[PBEsol] GeHfO4 (010) surface (P2_1/m, #11), 3.9 Å thick: specific surface energy = 0.46 J/m^2
[PBE+D3(BJ)] NaAlGe (100) surface (P4/nmm, #129), 10.5 Å thick: WF = 3.50 eV
[PBE] Zr2Al (I4/mcm, #140), point defect C(i) (q = 0), biaxially strained by -0.8% in the (001) plane, cell of 24 atoms: density of states N(E) averaged over approximately E_F ± 0.4 eV = 0.941 states/eV per atom
[LDA] anti-CdI2-type tantalum hemicarbide (10-10) surface, 13.4 Å thick: WF = 3.35 eV
[r²SCAN] In4GaAlN6 (010) surface (Cm, #8), 5.1 Å thick: mean nearest-neighbor separation = 1.982 angstrom, slab thickness d between the centres of the outermost atoms = 3.322 angstrom, smallest interatomic separation = 1.905 angstrom
[HSE06@PBE] SnSi2Ge3 (100) surface (I-4m2, #119), slab thickness 8.1 Å, H-passivated: computed band-gap energy = 1.49 eV
[PBE] Ni2GaSb (100) surface (Pmn2_1, #31), 5.5 Å thick: WF = 4.64 eV
[PBE] rock-salt titanium carbide: length of lattice vector a = 4.334 angstrom, mass per unit volume = 4.885 g/cc, mean nearest-neighbor separation = 2.167 angstrom, smallest interatomic separation = 2.167 angstrom; vs lab value: a = 4.329 Å (fcc), density 4.93 g/cm³ (cubic, 293 K)
[optB88-vdW] ThCr2Si2-type LaPd2As2, point defect Cd(Pd), substituted fraction x = 1/10: density of states N(E) averaged over approximately E_F ± 0.4 eV = 0.405 states/eV per atom
[PBEsol] β-brass (CuZn): ΔH_f = -0.10 eV atom⁻¹; vs lab value: formation enthalpy -23.45 kJ/mol (β′, 298 K)
[HSE06@PBE] Mg2ZnSTe2 (11-20) surface (P3m1, #156), 6.5 Å thick: VBM depth below vacuum = 6.19 eV
[PBEsol] VZn3 (Pm-3m, #221), point defect Zn(V) (q = 0), 32-atom supercell: average outward movement of the atoms coordinating the defect site = 0.017 angstrom, maximum host-atom displacement = 0.017 angstrom